* tetragonal zirconia, -1.5% biaxial strain in the (100) plane: rigid-ion Morse (force field) (remark: doubtful) E_strained − E_unstrained 8.938 meV/atom, average in-plane normal stress (+ tensile, − compressive) -8.942 GPa
* ordered Sn₀.₁₂₅Si₀.₃₇₅Ge₀.₅ (No. 115), -0.8% uniaxial strain along [001]: PBE lattice parameter a 4.070 angstrom, unit cell dimension c 11.42 angstrom, crystallographic density D_x 4.332 g/cm^3, average nearest-neighbor distance 2.464 angstrom, shortest center-to-vertex distance in the Ge coordination polyhedron 2.438 angstrom, longest Ge–neighbour distance in the first coordination sphere 2.615 angstrom
* AlBNP (No. 187): rVV10 (remark: doubtful: it relaxed to a cell whose proportions differ from the given one's by over 8%) frequency of the lowest Γ-point optical mode (negative values denote imaginary frequencies) 42.86 cm-1
* Sr2FeCuO6 (Fm-3m), +2.4% uniaxial strain along [111]: PBE electronic DOS in a window of about ±0.2 eV centered on the Fermi energy 0.445 states/eV per atom, spin polarisation of the electronic states near the Fermi level -37.77 %, largest atomic spin magnetic moment 2.380 μ_B
* ZnC₂Se₂ (No. 7), at 6 GPa: PBEsol longest Se–neighbour distance in the first coordination sphere 2.048 angstrom, relative volume change -7.636 %
* tetragonal SRO (No. 140): PBE magnetic moment 0.31 μB per atom; vs measured: SrRuO3 (orthorhombic): saturation moment per atom 0.28 μB (low temperature)
* ordered Hf₀.₅Zr₀.₅S₂ (No. 119): r2SCAN incompressibility 59 GPa
* ordered In₀.₃₇₅Al₀.₆₂₅Sb (No. 156): r2SCAN reciprocal of the direction-averaged inverse hole effective mass 0.184 m₀